Computed values

Task: estimate the r2SCAN+rVV10 result for the reaction Ru(tmm)(CO)3 → Ru(tmm)(CO)2* + CO (Ru(tmm)(CO)3 = tricarbonyl(trimethylenemethane)ruthenium) at a full inhibitor layer of butanethiol (bound by BuSH + OH* → C4H9S* + H2O; 5.7 per nm²), less one molecule per cell, on Co native oxide surface model: wurtzite CoO(0001), 5.7 OH/nm², all bridging (1.40 nm² cell).
Answer: Bader charge of the reacting O atom at the transition state -1.19 e, Bader charge of the reacting Ru atom at the transition state 0.92 e and Bader charge of the reacting C atom at the transition state 1.10 e

Q: What does transition-state theory on r2SCAN+rVV10 give for H2 adsorbed on amorphous WO3 with 4.1 OH per nm² (a model of tungsten's native oxide), carrying the product of O-H* + RuCp2 → O-Ru(C5H5)* + CpH (1.46 nm² cell) (remark: not checked against measurements; one patch of a glass that a learned potential made; the precursor's own reaction is doubtful)?
A: The log10 of the prefactor of molecular desorption in s⁻¹ (250 °C) is 12.1, the log10 of the rate constant of molecular desorption in s⁻¹ (150 °C) is 12.2, the log10 of the rate constant of molecular desorption in s⁻¹ (250 °C) is 12.2, the log10 of the rate constant of molecular desorption in s⁻¹ (350 °C) is 12.2 and the log10 of the rate constant of molecular desorption in s⁻¹ (450 °C) is 12.2.

Q: What does r2SCAN+rVV10 give for MoCl5 adsorbed on a full inhibitor layer of benzenethiol (bound by PhSH → C6H5S* + ½ H2; 2.0 per nm²), less one molecule per cell, on bare Mo(110) surface (1.54 nm² cell)?
A: The shortest distance from the molecule's Cl to the surface's Mo is 2.50 Å, the shortest distance from the molecule's Mo to the surface's Mo is 2.55 Å, the height of the precursor's Mo above the undisturbed layer's top heavy atom is -0.1 Å and the net Bader charge of the adsorbed molecule is -1.99 e.

Q: What does transition-state theory on optB88-vdW//r2SCAN+rVV10 give for the reaction Mo(NMe2)3* + H2 → MoH(NMe2)2* + HNMe2 on Cu2O(100) with 5.6 bridging OH per nm² (a model of copper's native oxide), carrying the product of O-H* + Mo(NMe2)4 → O-Mo(NMe2)3* + HNMe2 (1.43 nm² cell, gas at 10 Pa) (remark: not checked against measurements; a structure isn't fully relaxed)?
A: The Arrhenius activation energy of desorption of the gaseous product (250 °C) is 0.81 eV and the log10 of the rate constant of desorption of the gaseous product in s⁻¹ (250 °C) is 10.0.

Task: estimate the optB88-vdW//r2SCAN+rVV10 result for the reaction [C6H5N]H* + Hf(NMe2)4 → [C6H5N]Hf(NMe2)3* + HNMe2 (Hf(NMe2)4 = tetrakis(dimethylamido)hafnium) at a full inhibitor layer of aniline (bound by aniline → C6H6N* + ½ H2; 3.4 per nm²) on bare WC(0001), ending in W (0.88 nm² cell) (remark: not checked against measurements; crowded by its periodic images; the layer has a lower form).
Answer: activation barrier (from the adsorbed state) 0.39 eV

Q: What does rev-vdW-DF2//r2SCAN+rVV10 give for tetrakis(dimethylamido)hafnium adsorbed on a full inhibitor layer of benzoic acid (bound by PhCOOH → C7H5O2* + ½ H2; 2.0 per nm²) on bare W(110) surface (1.48 nm² cell) (remark: not checked against measurements)?
A: The molecular adsorption energy (negative if bound) is -0.76 eV.

Task: estimate the transition-state theory on rev-vdW-DF2//r2SCAN+rVV10 result for the reaction Mn(iPr-amd)2 → Mn(iPr-amd)* + iPr-amd* (Mn(iPr-amd)2 = bis(N,N'-diisopropylacetamidinato)manganese) on bare Cu(111) surface (1.48 nm² cell, gas at 10 Pa) (remark: this method missed its lab check on sticking probabilities; from a constrained structure, not a true saddle; with estimated vibrations).
Answer: log10 of the reverse rate constant in s⁻¹ (250 °C) 9.7

Task: estimate the transition-state theory on optB88-vdW//r2SCAN+rVV10 result for bis(ethylcyclopentadienyl)ruthenium adsorbed on a full inhibitor layer of pinacolborane (bound by HBpin → BC6H12O2* + ½ H2; 2.5 per nm²) on bare Ru(0001) surface (1.57 nm² cell, gas at 10 Pa) (remark: not checked against measurements; with estimated vibrations).
Answer: log10 of the equilibrium fractional coverage by the intact molecule, ignoring reactions (250 °C) -7.4

Q: What does HSE06-D3(BJ)//r2SCAN+rVV10 give for the reaction O-H* + SiMe2(nOct)(NMe2) → O-SiMe2(nOct)* + HNMe2 (SiMe2(nOct)(NMe2) = (dimethylamino)dimethyl(octyl)silane) on amorphous HfO2 with 6.7 OH per nm² (2.39 nm² cell) (remark: r2SCAN+rVV10 missed its lab check on barriers; a lower path may exist; includes a rearrangement of the surface; one patch of a glass that a learned potential made)?
A: The activation barrier (from the adsorbed state) is 1.72 eV.

Q: What does transition-state theory on r2SCAN+rVV10 give for the reaction C8H17S* → C8H16 + SH* at a full inhibitor layer of 1-octanethiol (bound by OctSH → C8H17S* + ½ H2; 5.6 per nm²) on clean (100)-oriented TiN surface (1.78 nm² cell) (remark: this method missed its lab check on layers' densities and losses; with estimated vibrations)?
A: The log10 of the prefactor of the forward reaction in s⁻¹ (250 °C) is 13.6 and the log10 of the rate constant of the forward reaction in s⁻¹ (250 °C) is -15.6.

Task: estimate the ωB97M-V//r2SCAN+rVV10 result for H2 adsorbed on β-Si3N4(0001) with 6.0 OH and 6.0 NH per nm², carrying the product of O-H* + Mo(PhEt)2 → O-Mo(PhEt)(PhEt·H)* (1.50 nm² cell) (remark: not checked against measurements; the reference surface relaxed to a lower form; the slab has a lower form).
Answer: molecular adsorption energy (negative if bound) -0.09 eV

Task: estimate the transition-state theory on HSE06-D3(BJ)//r2SCAN+rVV10 result for TiI4 adsorbed on a full inhibitor layer of (dimethylamino)trimethylsilane (bound by SiMe3(NMe2) + H* → SiC3H9* + C2H7N; 2.8 per nm²), less one molecule per cell, on amorphous SiO2 with 4.1 OH per nm² (1.45 nm² cell, gas at 10 Pa) (remark: not checked against measurements; one patch of a glass that a learned potential made; the slab has a lower form; with estimated vibrations).
Answer: log10 of the equilibrium fractional coverage by the intact molecule, ignoring reactions (400 °C) -8.4

Task: estimate the transition-state theory on ωB97M-V//r2SCAN+rVV10 result for the reaction O-H* + MoO2(acac)2 → O-MoO2(acac)* + Hacac (MoO2(acac)2 = bis(acetylacetonato)dioxomolybdenum) at a full inhibitor layer of acetylacetone (enol) (bound by Hacac + OH* → C5H7O2* + H2O; 3.6 per nm²), less one molecule per cell, on a-Al2O3 slab with 7.2 surface OH per nm² (1.11 nm² cell, gas at 10 Pa) (remark: not checked against measurements; crowded by its periodic images; from a constrained structure, not a true saddle; one patch of a glass that a learned potential made; the inhibitors move aside, over an unknown barrier; the slab has a lower form; the top may be a constrained point on the way into the layer; with estimated vibrations).
Answer: Arrhenius activation energy of the reaction from the adsorbed state (250 °C) 1.06 eV and log10 of the rate constant of the reaction from the adsorbed state in s⁻¹ (250 °C) -0.2

Q: What does transition-state theory on HSE06-D3(BJ)//r2SCAN+rVV10 give for the reaction PH2(tBu) → PH(tBu)* + H* (PH2(tBu) = (tert-butyl)phosphine) on dimerized (100) face of Si0.5Ge0.5 (2×1 reconstruction, every dimer atom singly Cl-terminated) (1.22 nm² cell, gas at 10 Pa) (remark: r2SCAN+rVV10 missed its lab check on sticking probabilities; a lower, reacted state exists; one random arrangement of the alloy; the product can fall back, so it assumes a further step that takes 1 s; with estimated vibrations)?
A: The log10 of the net rate per site in s⁻¹, ignoring competing reactions (150 °C) is -15.5, the log10 of the net rate per site in s⁻¹, ignoring competing reactions (250 °C) is -15.0, the log10 of the net rate per site in s⁻¹, ignoring competing reactions (350 °C) is -14.7 and the log10 of the net rate per site in s⁻¹, ignoring competing reactions (450 °C) is -14.5.

Task: estimate the transition-state theory on r2SCAN+rVV10 result for the reaction RuCp2 → Ru(C5H5)* + C5H5* (RuCp2 = bis(cyclopentadienyl)ruthenium) on bare Co(0001) surface (0.84 nm² cell, gas at 10 Pa) (remark: this method missed its lab check on sticking probabilities; a higher saddle may lie on the way; crowded by its periodic images; the adsorbed molecule has a nearly broken bond; the product can fall back, so it assumes a further step that takes 1 s).
Answer: log10 of the net rate per site in s⁻¹, ignoring competing reactions (150 °C) 1.4, log10 of the net rate per site in s⁻¹, ignoring competing reactions (250 °C) 3.4, log10 of the net rate per site in s⁻¹, ignoring competing reactions (350 °C) 3.7 and log10 of the net rate per site in s⁻¹, ignoring competing reactions (450 °C) 2.5